Computed values

near-interfacial oxygen vacancy in the SiO₂/Si(110) system, 2.4 Å from interface 1 in a-SiO₂, coordinated by 2 Si by HSE (remark: one site in one model; one charge is only metastable; this method missed its lab check; includes rebonding) → ΔQ (+1/0) 10.6 amu^½ Å
beta-gallium oxide (C2/m, No. 12), strontium-on-gallium substitution (SrGa), Ga sublattice position coordinated by 6 O atoms, mean separation 2.00 Å, total spin magnetization 1 μB (charge state 0), 0 μB (charge state -1) by HSE (remark: the same atoms are lower as another defect) → ΔQ (0/-1) 2.72 amu^½ Å, largest atomic displacement between the 0 and -1 charge states 0.21 angstrom
N interstitial near the amorphous HfO₂/amorphous InGaZn₄O₇ interface, 0.6 Å into the amorphous HfO2 from interface 2, bonded to 3 O at charge +5, bonded to 1 Hf + 1 In + 1 O + 1 Zn at charge -1 by HSE (remark: one site in one model; includes a wider rearrangement of the stack; the defect moves or rebonds away from this site; not converged with the cell's size; its depth differs with its charge; this method missed its lab check; includes rebonding) → ΔQ (+2/-1) 23.3 amu^½ Å
rhombohedral lanthanum aluminate, copper-on-aluminum substitution (CuAl), M_tot = 0 μ_B at q = +2, M_tot = 1 μ_B at q = +1 by DD-r2SCAN (remark: the spin is unsure) → ΔQ (+2/+1) 1.57 amu^½ Å, largest atomic displacement between the +2 and +1 charge states 0.12 angstrom
theta-alumina, nitrogen-on-oxygen substitution (NO), O site with 4 Al ligands, mean bond length 1.93 Å, net spin moment 1 μB when the charge is 0 and 0 μB when it is -1, metastable geometry at charge 0 by HSE → ΔQ (0/-1) 1.81 amu^½ Å, largest atomic displacement between the 0 and -1 charge states 0.18 angstrom
bixbyite In2O3 (Ia-3), Zn on In's site next to a vacancy of In, on the In site with 6 O neighbours at a mean 2.18 Å and the In site with 6 O neighbours at a mean 2.19 Å, net spin 3 μB at charge +1 and 2 μB at charge 0 by DD-r2SCAN (remark: the same atoms are lower as another defect; the spin is unsure) → ΔQ (+1/0) 3.03 amu^½ Å, largest atomic displacement between the +1 and 0 charge states 0.17 angstrom
rutile tin dioxide (P4₂/mnm, No. 136), nitrogen-on-oxygen substitution (NO), M_tot = 0 μ_B at q = +5, M_tot = 1 μ_B at q = +4 by DD-r2SCAN (remark: it has rearranged away from the named sites; the same atoms are lower as another defect; an unsure charge correction) → ΔQ (+5/+4) 3.81 amu^½ Å, largest atomic displacement between the +5 and +4 charge states 0.21 angstrom
2H-molybdenum disulfide (P6₃/mmc, No. 194), carbon-on-sulfur substitution (CS), M_tot = 0 μ_B at q = 0, M_tot = 1 μ_B at q = -1 by HSE → ΔQ (0/-1) 1.18 amu^½ Å, largest atomic displacement between the 0 and -1 charge states 0.17 angstrom
beta-silicon nitride (P6₃/m, No. 176), vacancy-carbon pair (VN–CSi), N site with 3 Si ligands, mean bond length 1.74 Å, net spin moment 0 μB when the charge is -1 and 1 μB when it is -2, metastable geometry at charge -2 by r²SCAN → ΔQ (-1/-2) 1.98 amu^½ Å, largest atomic displacement between the -1 and -2 charge states 0.26 angstrom
α-quartz silica, hafnium-fluorine pair (HfSi–FO), total spin moment of 1 μB in the 0 charge state and 0 μB in the -1 charge state, with a metastable structure in the -1 charge state by DD-r2SCAN (remark: it has rearranged away from the named sites; one charge is never the lowest (negative U)) → ΔQ (0/-1) 5.04 amu^½ Å, largest atomic displacement between the 0 and -1 charge states 0.76 angstrom
aluminum arsenide, aluminum-on-arsenic antisite defect (AlAs), M_tot = 0 μ_B at q = +4, M_tot = 1 μ_B at q = +3 by HISS (remark: one charge is never the lowest (negative U)) → ΔQ (+4/+3) 3.78 amu^½ Å, largest atomic displacement between the +4 and +3 charge states 0.49 angstrom
ZrSiO4 (I41/amd), P on Si's site, net spin 1 μB at charge 0 and 0 μB at charge -1, in a metastable form at charge 0 by r²SCAN (remark: one charge is never the lowest (negative U); it has rearranged away from the named sites) → ΔQ (0/-1) 7.13 amu^½ Å, largest atomic displacement between the 0 and -1 charge states 0.99 angstrom
tetragonal strontium titanate, technetium-on-titanium substitution (TcTi), M_tot = 3 μ_B at q = 0, M_tot = 2 μ_B at q = -1 by DD-r2SCAN (remark: depends on the cell's size; may include a distortion of the host itself) → ΔQ (0/-1) 2.02 amu^½ Å, largest atomic displacement between the 0 and -1 charge states 0.09 angstrom
interstitial O near the interface of Hf₀.₅Zr₀.₅O₂/SiO₂ on Si(001), 0.1 Å into the Si from interface 4, lower (001) face of Si against SiO₂, bonded to 2 Si at charge 0 and to 2 Si at charge -2 by HSE (remark: one site in one model; one charge is only metastable; the defect moves or rebonds away from this site; not converged with the cell's size; this method missed its lab check; includes rebonding) → ΔQ (0/-1) 10.4 amu^½ Å
gallium vacancy in the vicinity of the interface between a pseudomorphic Al₀.₂₅Ga₀.₇₅N layer and GaN(0001), Al₀.₂₅Ga₀.₇₅N side of interface 2, which is the N-polar (0001̄) face of GaN, 1.0 Å in, 4 N nearest neighbours by HSE (remark: one site in one model; the defect moves or rebonds away from this site; not converged with the cell's size; this method missed its lab check; includes rebonding) → ΔQ (+3/0) 11.5 amu^½ Å
magnesium oxide, chromium-on-magnesium substitution (CrMg), M_tot = 3 μ_B at q = +1, M_tot = 4 μ_B at q = 0 by DD-r2SCAN → ΔQ (+1/0) 1.63 amu^½ Å, largest atomic displacement between the +1 and 0 charge states 0.22 angstrom